Computed values

Pd2In3 in P-3m1, under biaxial strain of -1.2% in the (0001) plane
functional: DFT (PBEsol)
R(589 nm): 58.92 %
optical constant n at 589 nm: 2.715
optical extinction coefficient at a wavelength of 589 nm: 3.554
optical constant n at 193 nm: 1.244
optical extinction coefficient at a wavelength of 193 nm: 1.878

Sb2S2Se in Immm
functional: DFT (PBEsol)
R(589 nm): 60.77 %
optical constant n at 589 nm: 4.459
optical extinction coefficient at a wavelength of 589 nm: 3.957
optical constant n at 193 nm: 1.016
optical extinction coefficient at a wavelength of 193 nm: 1.344

PtNi3SiGe in P-6m2
functional: DFT (r2SCAN)
R(589 nm): 47.47 %
optical constant n at 589 nm: 2.738
optical constant n at 193 nm: 2.058

Cu2CdSnTe4 in Pmm2
functional: DFT (r2SCAN)
R(589 nm): 28.71 %
optical constant n at 589 nm: 3.032
optical extinction coefficient at a wavelength of 589 nm: 0.869
optical constant n at 193 nm: 1.515
optical extinction coefficient at a wavelength of 193 nm: 2.215

AlB2N2Sb in P3m1, on the lattice of AlB2N2As
functional: DFT (PBEsol)
R(589 nm): 22.33 %
optical constant n at 589 nm: 1.520
optical extinction coefficient at a wavelength of 589 nm: 1.216
optical constant n at 193 nm: 2.913
optical extinction coefficient at a wavelength of 193 nm: 1.302

Cu6Pd2BiSb in P-6m2, on the lattice of Cu6In2BiSb
functional: DFT (PBEsol)
R(589 nm): 63.60 %
optical constant n at 589 nm: 2.526
optical extinction coefficient at a wavelength of 589 nm: 3.914
optical constant n at 193 nm: 1.139
optical extinction coefficient at a wavelength of 193 nm: 1.873

Nb7Si in I4/mmm
functional: DFT (PBEsol)
R(589 nm): 63.99 %
optical constant n at 589 nm: 2.806
optical extinction coefficient at a wavelength of 589 nm: 4.085
optical constant n at 193 nm: 1.038
optical extinction coefficient at a wavelength of 193 nm: 2.893

Hf6PtAl2 in P-62m, uniaxially strained by +1.6% along [1-100], zero transverse strain
functional: DFT (r2SCAN)
R(589 nm): 49.68 %
optical constant n at 589 nm: 3.785
optical extinction coefficient at a wavelength of 589 nm: 2.682
optical constant n at 193 nm: 1.628
optical extinction coefficient at a wavelength of 193 nm: 1.942

TaMnNi5Rh in Pmmm, +0.8% uniaxial strain along [010]
functional: DFT (r2SCAN)
R(589 nm): 62.80 %
optical constant n at 589 nm: 4.583
optical extinction coefficient at a wavelength of 589 nm: 4.256
optical constant n at 193 nm: 1.125
optical extinction coefficient at a wavelength of 193 nm: 2.202

Ni4Rh5Zn in P4/mmm
functional: DFT (LDA)
R(589 nm): 72.39 %
optical constant n at 589 nm: 2.202
optical extinction coefficient at a wavelength of 589 nm: 4.652
optical constant n at 193 nm: 1.095
optical extinction coefficient at a wavelength of 193 nm: 1.750

TiIr in Pm-3m, at 4 GPa
functional: AM05
R(589 nm): 45.23 %
optical constant n at 589 nm: 3.792
optical extinction coefficient at a wavelength of 589 nm: 2.175
optical constant n at 193 nm: 1.125
optical extinction coefficient at a wavelength of 193 nm: 2.617

Cr3NiAl4 in P4/mmm
functional: DFT (PBEsol)
R(589 nm): 51.45 %
optical constant n at 589 nm: 2.977
optical extinction coefficient at a wavelength of 589 nm: 2.952
optical constant n at 193 nm: 2.406
optical extinction coefficient at a wavelength of 193 nm: 2.455

Cd3PbS3Se in P4/mmm, with the lattice vectors of Cd3HgS3Se
functional: DFT (r2SCAN)
R(589 nm): 34.18 %
optical constant n at 589 nm: 3.729
optical constant n at 193 nm: 1.439
optical extinction coefficient at a wavelength of 193 nm: 1.889

Ta5Mn4Ni in P4/mmm, external pressure of 16 GPa
functional: DFT (r2SCAN)
R(589 nm): 54.83 %
optical constant n at 193 nm: 1.586

TiCo2CuAlGa in Amm2
functional: DFT (PBEsol)
R(589 nm): 53.02 %
optical constant n at 589 nm: 4.141
optical extinction coefficient at a wavelength of 589 nm: 2.971
optical constant n at 193 nm: 1.504
optical extinction coefficient at a wavelength of 193 nm: 2.380

ordered Ga0.5In0.5Sb0.5As0.5 in Pmm2
functional: DFT (LDA)
R(589 nm): 40.18 %
optical constant n at 589 nm: 3.778
optical extinction coefficient at a wavelength of 589 nm: 1.560
optical constant n at 193 nm: 0.816
optical extinction coefficient at a wavelength of 193 nm: 2.166

Mn4NiGa5 in P4/mmm, with the lattice vectors of Mn4NiAl5
functional: DFT (PBEsol)
R(589 nm): 49.24 %
optical constant n at 589 nm: 2.874
optical extinction coefficient at a wavelength of 589 nm: 2.764
optical constant n at 193 nm: 1.962
optical extinction coefficient at a wavelength of 193 nm: 3.095

UIr2Si2 in P4/nmm
functional: DFT (r2SCAN)
remark: not the ground state; doubtful: the cell isn't fully relaxed
R(589 nm): 47.27 %
optical constant n at 589 nm: 3.159
optical extinction coefficient at a wavelength of 589 nm: 2.582
optical constant n at 193 nm: 2.148
optical extinction coefficient at a wavelength of 193 nm: 2.013

PtMn8 in I4/mmm
functional: DFT (r2SCAN)
R(589 nm): 70.90 %
optical constant n at 589 nm: 3.961
optical extinction coefficient at a wavelength of 589 nm: 5.462
optical constant n at 193 nm: 0.924
optical extinction coefficient at a wavelength of 193 nm: 2.159

VBAsO in P4/nmm
functional: DFT (r2SCAN)
R(589 nm): 36.91 %
optical constant n at 589 nm: 3.258
optical extinction coefficient at a wavelength of 589 nm: 1.589
optical constant n at 193 nm: 1.672
optical extinction coefficient at a wavelength of 193 nm: 1.847

CaCoNiGe2 in P42/mmc
functional: DFT (r2SCAN)
R(589 nm): 44.39 %
optical constant n at 589 nm: 2.154
optical extinction coefficient at a wavelength of 589 nm: 2.355
optical constant n at 193 nm: 1.744
optical extinction coefficient at a wavelength of 193 nm: 1.856

CaCu4SbAs in Cmmm
functional: DFT (PBEsol)
R(589 nm): 54.26 %
optical constant n at 589 nm: 3.100
optical extinction coefficient at a wavelength of 589 nm: 3.209
optical constant n at 193 nm: 1.449
optical extinction coefficient at a wavelength of 193 nm: 2.032

Au6InSn in Cmmm, shear strain of +2.25% between the [100] and [010] directions
functional: optB88-vdW
R(589 nm): 70.83 %
optical constant n at 589 nm: 1.900
optical extinction coefficient at a wavelength of 589 nm: 4.201
optical constant n at 193 nm: 1.196
optical extinction coefficient at a wavelength of 193 nm: 1.789

Sr2Pt4Si3 in I-4m2, under biaxial strain of -2% in the (100) plane
functional: r2SCAN-L
R(589 nm): 47.72 %
optical constant n at 589 nm: 2.397
optical extinction coefficient at a wavelength of 589 nm: 2.608
optical constant n at 193 nm: 1.463
optical extinction coefficient at a wavelength of 193 nm: 1.509